Simulation summary

crystal & system & functional & remark & defect-induced shift in the O 1s binding energy of the same atom [eV] \\
\hline
amorphous ZrO2 on amorphous Al2O3 & O atom (bonded to 3 Al at 1.80 to 1.95 Å and 1 Zr at 2.49 Å; 2.2 Å from the defect's centre; 1.8 Å into the amorphous Al2O3 from the interface) at an O vacancy (charge 0; 3.0 Å into the amorphous Al2O3 from the interface) in a stack & r²SCAN ΔSCF on HSE06 geometries & atoms' shifts narrowly missed their lab check; one small model of the interface & 0.04 \\